Simulation summary

We ran r²SCAN+rVV10 on Cs2PaSe3 (space group C2/m) and found that its energy of formation is -1.62 eV per atom.
When La₄Cu₃Au (space group Pmm2, #25) is calculated with r2SCAN, the net moment is 0.03 μB per atom.
We ran r²SCAN+rVV10 on Ca4P (space group Pm-3m) and found that its interband ε2 (3 eV) is 5.7 and its interband ε2 (5 eV) is 4.1.
We ran r²SCAN with spin–orbit coupling on C₁₃H₁₇ClN₄O₄ (space group P2₁, #4) and found that its valence spin splitting is 0.00 meV and its conduction spin splitting is 0.00 meV.
When Mg₂VBr₆ (space group P3̄1m, #162) is calculated with r²SCAN+U+rVV10 shifted to the HSE06 gap, the refractive index at long wavelengths is 1.86, the electronic permittivity is 3.44, the refractive index at 589 nm is 1.89, the birefringence at long wavelengths is 0.037, the birefringence at 589 nm is 0.041 and the Abbe number is 39.
We ran r2SCAN on CaTiIr (space group P4/nmm, #129) and found that its mean Bader charge (Ca) is 1.34 e, its mean Bader charge (Ti) is 1.34 e and its mean Bader charge (Ir) is -2.68 e.
When BaCr(BO3)2 (space group P-1) is calculated with HSE06, the calculated band gap is 1.77 eV.
We ran r2SCAN on Ba₃AuSn₃ (space group C2/m, #12) and found that its states at the Fermi level is 0.40 per eV per atom.